| Compound | Symmetry | Theory | Reflectance dip wavelength [nm] | dip reflectivity R<sub>dip</sub> [%] |
|---|---|---|---|---|
| CuPt3O6 | Cmmm | r2SCAN+U | 520 | 30 |
| BaPdSnSi2 | I4mm | r²SCAN | 670 | 49 |
| TiNiRhGe | I-4m2 | r²SCAN | 410 | 50 |
| SrPdInGa | R3m | r²SCAN | 430 | 23 |
| Ir<sub>2</sub>RuMg<sub>8</sub> | Immm, No. 71 | r²SCAN | 400 | 51 |
| Mn<sub>4</sub>MgP<sub>2</sub> | Cmmm, No. 65 | r²SCAN | 510 | 39 |
| Zr4RhIr2 | R-3m | r²SCAN | 480 | 40 |
| AlPd<sub>6</sub>Ti | P4/mmm, No. 123 | r²SCAN | 400 | 60 |
| GaCr<sub>5</sub> | Cmmm, No. 65 | r²SCAN | 520 | 47 |
| In<sub>6</sub>CuBa | P4/mmm, No. 123 | r²SCAN | 720 | 60 |
| Al<sub>4</sub>Pt<sub>4</sub>Sr<sub>3</sub> | Cmcm, No. 63 | r²SCAN | 410 | 43 |
| MnPd6Al | P4/mmm | r²SCAN | 650 | 57 |
| ScYTeS | R3m, No. 160 | r²SCAN | 460 | 28 |
| Sc3Ru2Pd | P4/mmm | r²SCAN | 510 | 40 |
| Ru<sub>3</sub>Sc<sub>3</sub>Ge<sub>2</sub>B | P-62m, No. 189 | r²SCAN | 500 | 47 |
| Rh<sub>3</sub>YSi<sub>2</sub> | P6/mmm, No. 191 | r²SCAN | 420 | 37 |
| Sn<sub>2</sub>In<sub>3</sub>RhY<sub>3</sub> | P-62m, No. 189 | r²SCAN | 440 | 47 |
| ZnRh<sub>2</sub>Y | P4/mmm, No. 123 | r²SCAN | 600 | 48 |
| BaSrRh2N2 | P-4m2, tetragonal | r²SCAN | 520 | 27 |
| AuHf<sub>4</sub>GeN<sub>2</sub> | P-6m2, No. 187 | r²SCAN | 390 | 45 |
| Sr<sub>3</sub>Ge<sub>2</sub>Si<sub>2</sub> | C2/m, No. 12 | r²SCAN | 580 | 38 |
| Ni4Zn8In | I4/mmm | r²SCAN | 440 | 53 |
| MnAl2Si | P63/mmc | r²SCAN | 540 | 37 |
| Zn6InGa2 | P4/mmm | r²SCAN | 520 | 80 |